PBEsol on rescaled r2SCAN geometries predicts that He bound to the Ni vacancy in orthorhombic dinickel silicide (Pnma, orthorhombic) (the lowest of the inequivalent Ni sites) (remark: not checked against measurements; includes the vacancy's move to another kind of site) has a log10 of the vacancy-to-host-atom ratio at which half of the helium is trapped at 100 °C of -40.4, a log10 of the vacancy-to-host-atom ratio at which half of the helium is trapped at 400 °C of -22.6 and a log10 of the vacancy-to-host-atom ratio at which half of the helium is trapped at 800 °C of -14.4.